Simulation summary

- IGZO [P2/m], Li_Zn, Ga and Zn ordered in rows, charge +1, spin 1, about C1 symmetry, nucleus: Zn with 4 O at 1.94 to 1.98 Å, 2.54 Å from the atom with the most spin: r2SCAN on HSE06 geometries (remark: the isotropic part lacks core polarization) a_iso(⁶⁷Zn) -9.58 MHz, ⁶⁷Zn dipolar hyperfine coupling T (A∥ = a_iso + 2T) 1.69 MHz
- gas-phase reaction GeMe3I → GeMe2I + Me: a collision-limit estimate on r2SCAN-D4//PBE0-D3(BJ) (remark: not checked against measurements) maximum possible log10 k∞ at 200 °C, k∞ in s⁻¹ -14.1, maximum possible log10 k∞ at 300 °C, k∞ in s⁻¹ -8.4, maximum possible log10 k∞ at 400 °C, k∞ in s⁻¹ -4.3
- the aqueous oxidation of the Si-H bond of Si(SiH3)F2-H (a cluster model of silicon) by peracetic acid, 3 further explicit waters, etchant at 1 mol/L, multistep oxidation: LC-ωPBE-D3(BJ)/SMD//B3LYP-D4 (remark: this method missed its lab check) Gibbs free energy barrier at 25 °C (largest rise from the reactants or any preceding minimum) 92.7 kJ/mol, log₁₀(k_TST/s⁻¹) per bond (25 °C, [etchant] = 1 M) -3.5
- hcp ruthenium [P6_3/mmc], F diffusing interstitially, path: the lowest for long-range travel along one line: PBEsol (remark: this method missed its lab check) volume of migration, defined as +∂E_m/∂p -0.1 Å^3, strain derivative of the migration barrier for biaxial strain in the (001) plane (tensile positive) -275 meV/%, change in migration barrier per unit tensile strain, uniaxial stress along [100] -101 meV/%
- CF4 adsorbed on Ir(111), with a quarter layer of O in fcc hollows (2×2), coverage 0.98 per nm², intact: r2SCAN+rVV10 q_ads (Bader, net) -0.02 e, change in surface work function due to the adsorbate -0.14 eV
- gas-phase dissociative ionization e⁻ + TaCl3(OMe) → TaCl2(OMe)⁺ + Cl + 2 e⁻: B2GP-PLYP-D3(BJ)//ωB97X-D3(BJ) (remark: not checked against measurements) 0 K thermochemical threshold energy 11.10 eV
- fluorine-passivated Si(100)-2×1 surface with a single F on every dimer atom, C atom (in C7H5CoO2; bonded to O and Co) of reacted CoCp(CO)2 (inserted into a surface Si-Si bond), coverage 0.85 per nm²: r2SCAN on r2SCAN+rVV10 geometries (remark: other products may be lower) Bader charge on C in the ground state 0.98 e
- the gas-phase dissociative ionization e⁻ + SiF2(OSiMe3) → SiF2 + OSiMe3⁺ (rearranged) + 2 e⁻: PBE0-D3(BJ)//ωB97X-D3(BJ) (remark: not checked against measurements) 0 K thermochemical threshold energy 9.76 eV
- amorphous indium gallium zinc oxide with an atomic ratio of In:Ga:Zn = 4:2:3, In atom (with a share of the trapped electrons; neighbours O at 2.05, 2.18, 2.25, 2.29 and 2.35 Å; nearest metal In at 2.99 Å; 1.94 Å from the defect) at an O vacancy (charge 0; the missing O was bonded to 3 In and 1 Zn; nearest metals In at 1.9 Å, In at 2.2 Å, Zn at 2.3 Å, In at 2.3 Å and Zn at 3.2 Å): r2SCAN (remark: a learned potential made the glass; it may ionize in a larger cell) excess s-electron population in the atomic sphere over that of the same atom in the absence of the defect 0.09
- the gas-phase reaction InMe3(C2H4) → InMe3 + C2H4: CCSD(T)//PBE0-D3(BJ) (remark: a ligand is only loosely held) BDE at 298 K 26.6 kJ/mol
- interstitial H in amorphous In2O3: HISS + transition-state theory with r2SCAN prefactors (remark: a learned potential made the glass; the activation energy is too high, to judge by measurements) standard deviation across samples of the Arrhenius activation energy of defect diffusion, charge state +1, 100 to 400 °C 0.14 eV
- copper dialuminide [I4/mcm], vacancy-assisted Au migration, on Al's site, paired with a vacancy of Al: r2SCAN q_Bader(Au) at the transition state -1.64 e, μ(Au) at the transition state 0.0 μ_B, V_rel (saddle point) -0.2 Å^3, d_min(Au-Al) at the TS 2.60 Å, d_min(Au-Cu) at the TS 2.69 Å
- electron-attachment-induced cleavage of vapor-phase CoClBr2 into neutral CoBr2 and the atomic chlorine anion: B2GP-PLYP-D3(BJ)//ωB97X-D3(BJ) (remark: not checked against measurements) 0 K thermochemical threshold energy -1.73 eV
- α-cristobalite SiO2(101) with 4.9 single silanols per nm², reaction O-HfCl3* + H2O2 → O-HfCl2(OOH)* + HCl (co-reactant's ligand exchange; following O-H* + HfCl4 → O-HfCl3* + HCl; the grafted Hf is bonded to one O and one OH of the surface), 1.63 nm² cell: rev-vdW-DF2//r2SCAN+rVV10 (remark: not checked against measurements) adsorption energy before reaction (negative if bound) -0.90 eV, reaction energy ΔE, separated reactants → separated products 0.03 eV, overall reaction energy at the best site found, separated reactants to separated products -0.05 eV, reaction energy from separated reactants to adsorbed products, before desorption -0.14 eV, product desorption energy 0.18 eV
- polar orthorhombic (Pca21) ZrO2, (101) film at -3% biaxial strain, single domain, axis 1 the long one and 3 along the polarization as counted from fluorite: r2SCAN+rVV10 (remark: not checked against measurements) elastic stiffness constant C44 96 GPa, elastic stiffness constant C55 100 GPa, elastic stiffness constant C66 145 GPa
- *Mo(CH2CHCH2)2 + *O → *Mo(CH2CHCH2) + *CH2CH(CH2)O on Mo(110): RPBE//rev-vdW-DF2 (remark: this method puts whole depositions too far uphill) Δ_rE for separately adsorbed species 2.13 eV
- gas-phase reaction B(NMe2)2(OiPr) → B(NMe2)(OiPr) + NMe2: PBE0-D3(BJ) (remark: not checked against measurements) BDE at 298 K 432.3 kJ/mol, reaction entropy at 298 K and 1 bar 215 J/(mol K)
- the gas-phase dissociation SnF(OH)2⁺ → Sn(OH)2⁺ + F: ωB97M-V//ωB97X-D3(BJ) (remark: not checked against measurements) dissociation energy (T = 0 K) 3.65 eV
- amorphous In-Ga oxide (In:Ga = 1:1), O atom (bonded to 3 In and 1 Ga; 2.95 Å from the defect) at interstitial H (charge -1; as H on metal; nearest metals Ga at 1.6 Å, Ga at 2.5 Å, Ga at 2.5 Å, In at 2.9 Å and Ga at 3.2 Å): LAK on r2SCAN geometries (remark: such values missed their lab check; a learned potential made the glass; usually not the lowest form at this charge) ¹⁷O quadrupolar coupling constant C_Q -1.54 MHz
- amorphous In-Ga-Zn oxide (In:Ga:Zn = 3:1:2), Ga atom (bonded to 4 O; 2.81 Å from the defect) at an O vacancy holding one H (charge +1; as H on metal; the missing O was bonded to 2 In, 1 Ga and 1 Zn; nearest metals Zn at 1.8 Å, In at 2.0 Å, In at 2.1 Å, Ga at 2.8 Å and Ga at 3.5 Å): r2SCAN (remark: such values missed their lab check; a learned potential made the glass; the sign means little, as η is near 1) ⁷¹Ga quadrupolar coupling constant C_Q -13.8 MHz, η_Q 0.93
- the gas-phase reaction SiH2(NMe2)2 → SiH(NMe2) + HNMe2: transition-state theory on ωB97M(2)//PBE0-D3(BJ) (remark: not checked against measurements) log10 of the high-pressure-limit rate constant in s⁻¹ at 200 °C -18.3, log10 of the high-pressure-limit rate constant in s⁻¹ at 300 °C -12.7, log10 of the high-pressure-limit rate constant in s⁻¹ at 400 °C -8.8
- an isolated pair of neutral He and Pt atoms, lowest electronic state found, spin-unrestricted: scalar-relativistic r2SCAN ⟨S²⟩(R = 0.8 Å) 0.00, ⟨S²⟩(R = 0.9 Å) 0.00, ⟨S²⟩(R = 1 Å) 0.00, ⟨S²⟩(R = 1.1 Å) 0.00, ⟨S²⟩(R = 1.2 Å) 0.00, ⟨S²⟩(R = 1.3 Å) 0.00
- amorphous In-Zn mixed oxide with a molar In-to-Zn ratio of 1:1, O atom (bonded to 4 In; 2.54 Å from the defect) at an O vacancy holding two H (charge 0; as two H on metals; the missing O was bonded to 4 In; nearest metals In at 2.1 Å, In at 2.1 Å, In at 2.3 Å, In at 2.5 Å and In at 3.5 Å): r2SCAN (remark: not checked against measurements; a learned potential made the glass; includes a lasting rearrangement of the glass; with the core hole its sign may differ) initial-state O 1s binding energy relative to the average for oxygen in the defect-free film -0.26 eV, O 1s binding energy shift in the initial-state approximation, relative to the same atom without the defect 0.39 eV
- aqueous cleavage of the Si-O bond of Si(OH)3-OAl(OH)3⁻ (a cluster model of a silicate of Al) by water, 3 further explicit waters, in pure water, associative path: PBE0-D3(BJ)/SMD//B3LYP-D4 (remark: this method missed its lab check; the metal has fewer neighbors than in many solids, so may react far more easily than its film; the metal may hold too few waters; forms with a further bridge, which can be much lower, were left out) Gibbs free energy barrier at 25 °C (largest rise from the reactants or any preceding minimum) 109.7 kJ/mol, log₁₀(k_TST/s⁻¹) per bond (pure H₂O, 25 °C) -6.4
- reaction COH* → OH* + C* on Mo/Si-terminated tetragonal MoSi2(110): RPBE//rev-vdW-DF2 (remark: not checked against measurements) Δ_rE for separately adsorbed species -0.50 eV
- first intermediate in the aqueous cleavage of the Si-N bond of Si(NH2)3-NHSiH3 (a cluster model of silicon nitride) by two HF, 3 further explicit waters, etchant at 1 mol/L, its parts already together, associative path; at this point: adduct: B3LYP-D4/C-PCM Si-N bond distance (bond to the leaving group) 1.740 Å, internuclear separation R(Si–F) of the new bond 1.724 Å, angle between the newly formed bond and the leaving-group bond 90 °
- gas-phase ion-pair formation e⁻ + Te(vinyl)Cl → TeCl⁻ + C2H3⁺ + e⁻: CCSD(T)//ωB97X-D3(BJ) (remark: not checked against measurements) 0 K thermochemical threshold energy 8.90 eV
- amorphous indium gallium zinc oxide with an atomic ratio of In:Ga:Zn = 2:1:1, Ga atom (bonded to 4 O at 1.79 to 1.90 Å), defect-free, quenched sample 5: r2SCAN with semicore states (remark: such values missed their lab check; a learned potential made the glass) ⁷¹Ga quadrupolar coupling constant C_Q 17.8 MHz
- gas-phase formation of SiCl4 and AlHCl2 from SiHCl3 and AlCl3 via ligand exchange: PBE0-D3(BJ)//ωB97X-D3(BJ) (remark: not checked against measurements) activation enthalpy ΔH‡ at 298 K for the singlet pathway from isolated reactants 70.5 kJ/mol
- Ca2 Ge1 Pd3 [R-3m]: r2SCAN (remark: not checked against measurements) A_FS (sum of spin-up and spin-down) 14.9 Å⁻², average Fermi velocity 7.28 ×10⁵ m/s, g(E_F), electronic density of states per atom at the Fermi level 0.264 states/(eV atom)
- junction with 4 atomic layers of NaCl-type TiN(001) between two hcp Ru(0001) electrodes, listed from the bottom up, matched at 16:11:16 surface cells, strained by up to 2.1%, each crystal's close-packed rows turned from the last one's by 4° then 4°: r2SCAN (remark: this method missed its lab check; an idealized interface) work of adhesion between the TiN and the upper Ru 2.06 J/m²
- amorphous indium gallium zinc oxide with an atomic ratio of In:Ga:Zn = 5:1:3, Zn atom (neighbours O at 1.93, 1.96, 1.99 and 2.00 Å; nearest metal Zn at 2.94 Å; 2.61 Å from the defect) at interstitial H (charge +1; as a hydroxyl; nearest metals Zn at 2.6 Å, In at 2.8 Å, Zn at 2.8 Å, In at 2.9 Å and Ga at 3.0 Å): HSE06 on r2SCAN geometries (remark: such values missed their lab check; a learned potential made the glass; includes a lasting rearrangement of the glass) nuclear quadrupole coupling constant C_Q of ⁶⁷Zn 17.4 MHz, η_Q 0.83